YBi2ScO6 in P1 / HSE06 / calculated band gap 3.74 eV
Sb₂TaVO₈ in Cm, #8 / HSEsol / calculated band gap 2.16 eV
GaAl₂P₃ in C222₁, #20 / mBEEF / calculated band gap 2.20 eV
PbSnSSe in P2₁/m, #11, (010) facet, 6.3 Å film / HSE12s / calculated band gap 0.93 eV